r²SCAN predicts that trigonal Cu2Ni2Sr2SiGe (space group P3m1) (1 + 1 superlattice) has a volumetric mass density of 5.597 g cm⁻³, an average nearest-neighbor distance ⟨d_NN⟩ of 2.539 Å, a lattice parameter a of 4.103 Å, a c of 10.59 Å, an average nearest-neighbor distance around Si (CN = 6) of 2.398 Å and an average nearest-neighbor distance around Ge (CN = 6) of 2.406 Å. r²SCAN predicts that hexagonal InV2C (space group P6_3/mmc) has a volumetric mass density of 7.159 g cm⁻³, an average nearest-neighbor distance ⟨d_NN⟩ of 2.250 Å, a lattice parameter a of 3.009 Å, a c of 13.54 Å and an average nearest-neighbor distance around In (CN = 12) of 2.958 Å. r²SCAN predicts that rhombohedral GaAgCuRuSc4 (space group R3m) (1 + 1 superlattice) has a volumetric mass density of 6.014 g cm⁻³, an average nearest-neighbor distance ⟨d_NN⟩ of 2.784 Å, a lattice parameter a of 4.665 Å, a c of 22.94 Å, an average nearest-neighbor distance around Cu (CN = 14) of 3.035 Å and an average nearest-neighbor distance around Ag (CN = 14) of 3.069 Å. r²SCAN gives trigonal AlGa2BP3Sb (space group P3m1) (1 + 1 superlattice) a volumetric mass density of 4.060 g cm⁻³, an average nearest-neighbor distance ⟨d_NN⟩ of 2.315 Å, a lattice parameter a of 3.807 Å, a c of 12.77 Å, an average nearest-neighbor distance around Al (CN = 4) of 2.351 Å and an average nearest-neighbor distance around B (CN = 4) of 2.274 Å. PBEsol gives Co2Cu (space group I4/mmm) a volumetric mass density of 9.371 g cm⁻³, an average nearest-neighbor distance ⟨d_NN⟩ of 2.410 Å, a lattice parameter a of 2.498 Å, a c of 10.30 Å and an average nearest-neighbor distance around Cu (CN = 12) of 2.509 Å. r²SCAN gives rhombohedral Sn2Pb3Sr3O2 (space group R-3m) (1 + 1 superlattice) a volumetric mass density of 7.239 g cm⁻³, an average nearest-neighbor distance ⟨d_NN⟩ of 2.739 Å, a lattice parameter a of 7.238 Å, a c of 17.50 Å, an average nearest-neighbor distance around Sr (CN = 2) of 2.453 Å and an average nearest-neighbor distance around Pb (CN = 2) of 2.651 Å. PBEsol predicts that orthorhombic Ga4Co6FeMn (space group Cmmm) (1 + 1 superlattice) has a volumetric mass density of 8.971 g cm⁻³, an average nearest-neighbor distance ⟨d_NN⟩ of 2.437 Å, a lattice parameter a of 3.977 Å, a unit-cell parameter b of 11.94 Å, a c of 5.793 Å and an average nearest-neighbor distance around Mn (CN = 14) of 2.616 Å. r²SCAN predicts that rhombohedral Cd2Hg2S2TeSe (space group R3m) (2 + 2 superlattice) has a volumetric mass density of 6.431 g cm⁻³, an average nearest-neighbor distance ⟨d_NN⟩ of 2.608 Å, a lattice parameter a of 4.338 Å, a c of 85.22 Å, an average nearest-neighbor distance around Te (CN = 4) of 2.792 Å and an average nearest-neighbor distance around Se (CN = 4) of 2.666 Å. r²SCAN gives orthorhombic Ni4Si (space group Cmmm) a volumetric mass density of 7.622 g cm⁻³, an average nearest-neighbor distance ⟨d_NN⟩ of 2.251 Å, a lattice parameter a of 3.628 Å, a unit-cell parameter b of 8.888 Å, a c of 3.552 Å and an average nearest-neighbor distance around Ni (CN = 2) of 2.253 Å. HSE06 gives BaInSnH (space group P3m1) a volumetric mass density of 5.784 g cm⁻³, an average nearest-neighbor distance ⟨d_NN⟩ of 2.373 Å, a lattice parameter a of 4.767 Å, a c of 5.426 Å and an average nearest-neighbor distance around Ba (CN = 3) of 2.785 Å. HSE06 predicts that cubic AlIrFeHf (space group F-43m) has a volumetric mass density of 13.05 g cm⁻³, an average nearest-neighbor distance ⟨d_NN⟩ of 2.656 Å, a lattice parameter a of 6.134 Å and an average nearest-neighbor distance around Al (CN = 8) of 2.656 Å. PBEsol predicts that hexagonal LaCmBr6 (space group P-6) has a volumetric mass density of 6.134 g cm⁻³, an average nearest-neighbor distance ⟨d_NN⟩ of 3.014 Å, a lattice parameter a of 7.894 Å, a c of 4.340 Å and an average nearest-neighbor distance around Br (CN = 3) of 3.051 Å. In the lab, NbSe2 (2H, P63/mmc) shows a density of 6.3 g/cm³. r2SCAN+D3(BJ) gives rhombohedral NbSe2 (space group R-3m) a volumetric mass density of 6.269 g cm⁻³, an average nearest-neighbor distance ⟨d_NN⟩ of 2.598 Å, a lattice parameter a of 3.480 Å, a c of 38.01 Å and an average nearest-neighbor distance around Nb (CN = 6) of 2.599 Å. PBEsol predicts that rhombohedral InBiAsP (space group R3m) (2 + 2 superlattice) has a volumetric mass density of 7.644 g cm⁻³, an average nearest-neighbor distance ⟨d_NN⟩ of 2.795 Å, a lattice parameter a of 3.912 Å, a c of 42.25 Å, an average nearest-neighbor distance around As (CN = 6) of 2.906 Å and an average nearest-neighbor distance around P (CN = 6) of 2.828 Å. r²SCAN predicts that Mn2FeIr2CoAl2 (space group P-4m2) has a volumetric mass density of 10.46 g cm⁻³ and an average nearest-neighbor distance around Al (CN = 8) of 2.577 Å. r²SCAN gives cubic RhMo3 (space group Pm-3n) a volumetric mass density of 10.67 g cm⁻³, an average nearest-neighbor distance ⟨d_NN⟩ of 2.550 Å, a lattice parameter a of 4.954 Å and an average nearest-neighbor distance around Rh (CN = 12) of 2.770 Å. r²SCAN predicts that monoclinic K4Ge4As2SbP (space group Cm) has a volumetric mass density of 3.711 g cm⁻³, an average nearest-neighbor distance ⟨d_NN⟩ of 2.796 Å, a lattice parameter a of 25.98 Å, a unit-cell parameter b of 3.931 Å, a c of 6.806 Å and an angle β between the conventional lattice vectors a and c of 105.1 °. r²SCAN gives orthorhombic MnCaO2 (space group Pmmn) (4 + 4 superlattice) (remark: not the ground state) a volumetric mass density of 4.258 g cm⁻³, an average nearest-neighbor distance ⟨d_NN⟩ of 2.263 Å, a lattice parameter a of 3.254 Å, a unit-cell parameter b of 4.691 Å, a c of 12.98 Å and an average nearest-neighbor distance around Ca (CN = 6) of 2.361 Å. PBEsol predicts that orthorhombic Er2B3C2 (space group Cmmm) has a volumetric mass density of 8.021 g cm⁻³, an average nearest-neighbor distance ⟨d_NN⟩ of 1.759 Å, a lattice parameter a of 3.334 Å, a unit-cell parameter b of 13.61 Å, a c of 3.567 Å and an average nearest-neighbor distance around Er (CN = 10) of 2.602 Å. r²SCAN gives orthorhombic AuNi2YLa (space group Amm2) (3 + 3 superlattice) a volumetric mass density of 8.910 g cm⁻³, an average nearest-neighbor distance ⟨d_NN⟩ of 2.650 Å, a lattice parameter a of 3.756 Å, a unit-cell parameter b of 3.875 Å, a c of 41.66 Å and an average nearest-neighbor distance around La (CN = 10) of 3.080 Å. HSE06 predicts that orthorhombic SiGeO4 (space group P222_1) (4 + 4 superlattice) has a volumetric mass density of 2.873 g cm⁻³, an average nearest-neighbor distance ⟨d_NN⟩ of 1.663 Å, a lattice parameter a of 5.020 Å, a unit-cell parameter b of 15.05 Å, a c of 5.039 Å and an average nearest-neighbor distance around Si (CN = 4) of 1.616 Å. r²SCAN predicts that Cs6TeSe5 (space group P31m) has a volumetric mass density of 3.908 g cm⁻³, an average nearest-neighbor distance ⟨d_NN⟩ of 3.076 Å, a lattice parameter a of 10.00 Å, a c of 6.471 Å and an average nearest-neighbor distance around Cs (CN = 6) of 3.731 Å. r2SCAN+D3(BJ) gives monoclinic Zr2TeSeS2 (space group Pm) (1 + 1 superlattice) a volumetric mass density of 4.851 g cm⁻³, an average nearest-neighbor distance ⟨d_NN⟩ of 2.634 Å, a lattice parameter a of 6.317 Å, a unit-cell parameter b of 3.776 Å, a c of 6.513 Å and an angle β between the conventional lattice vectors a and c of 93.17 °. r²SCAN predicts that Yb2PdPtSb2 (space group P-4m2) (1 + 1 superlattice) has a volumetric mass density of 10.43 g cm⁻³, a lattice parameter a of 4.647 Å, a c of 6.572 Å, an average nearest-neighbor distance around Pt (CN = 8) of 2.843 Å and an average nearest-neighbor distance around Pd (CN = 8) of 2.849 Å. r²SCAN predicts that Sr6SnSiO2 (space group P4/mmm) (2 + 2 superlattice) has a volumetric mass density of 4.430 g cm⁻³, an average nearest-neighbor distance ⟨d_NN⟩ of 2.747 Å, a lattice parameter a of 5.091 Å, a c of 20.38 Å, an average nearest-neighbor distance around Sn (CN = 12) of 3.624 Å and an average nearest-neighbor distance around Si (CN = 12) of 3.578 Å. r²SCAN gives monoclinic Al2Pd4CaSr (space group P2_1/m) (2 + 2 superlattice) a volumetric mass density of 5.975 g cm⁻³, an average nearest-neighbor distance ⟨d_NN⟩ of 2.690 Å, a lattice parameter a of 5.850 Å, a unit-cell parameter b of 4.304 Å, a c of 13.41 Å and an angle β between the conventional lattice vectors a and c of 90.00 °. r²SCAN gives La2Rh4Si4ON (space group P4/mmm) (1 + 1 superlattice) a volumetric mass density of 7.221 g cm⁻³, an average nearest-neighbor distance ⟨d_NN⟩ of 2.120 Å, a lattice parameter a of 4.049 Å, a c of 11.67 Å and an average nearest-neighbor distance around N (CN = 2) of 1.725 Å. r²SCAN predicts that tetragonal Ga2PtPdLa2N2 (space group P-4m2) (1 + 1 superlattice) has a volumetric mass density of 8.799 g cm⁻³, an average nearest-neighbor distance ⟨d_NN⟩ of 2.180 Å, a lattice parameter a of 3.953 Å, a c of 9.019 Å, an average nearest-neighbor distance around Pt (CN = 8) of 2.640 Å and an average nearest-neighbor distance around Pd (CN = 8) of 2.640 Å. HSE06 predicts that orthorhombic Bi2PdCs2 (space group Cmcm) has a volumetric mass density of 6.185 g cm⁻³, an average nearest-neighbor distance ⟨d_NN⟩ of 3.142 Å, a lattice parameter a of 7.884 Å, a unit-cell parameter b of 15.29 Å, a c of 7.039 Å and an average nearest-neighbor distance around Bi (CN = 3) of 2.814 Å. r²SCAN predicts that tetragonal CdZnS2 (space group P4/mmm) (1 + 1 superlattice) has a volumetric mass density of 5.428 g cm⁻³, an average nearest-neighbor distance ⟨d_NN⟩ of 2.644 Å, a lattice parameter a of 3.741 Å, a c of 5.288 Å, an average nearest-neighbor distance around Cd (CN = 6) of 2.645 Å and an average nearest-neighbor distance around Zn (CN = 6) of 2.645 Å. PBEsol predicts that rhombohedral SmLiTe2 (space group R-3m) has a volumetric mass density of 5.997 g cm⁻³, an average nearest-neighbor distance ⟨d_NN⟩ of 3.034 Å, a lattice parameter a of 4.402 Å, a c of 20.42 Å and an average nearest-neighbor distance around Te (CN = 6) of 3.060 Å. r²SCAN gives triclinic SrBaSb4 (space group P-1) (2 + 2 superlattice) a volumetric mass density of 5.710 g cm⁻³, an average nearest-neighbor distance ⟨d_NN⟩ of 3.104 Å, a lattice parameter a of 5.092 Å, a unit-cell parameter b of 8.707 Å, a c of 9.508 Å and an average nearest-neighbor distance around Sr (CN = 10) of 3.610 Å.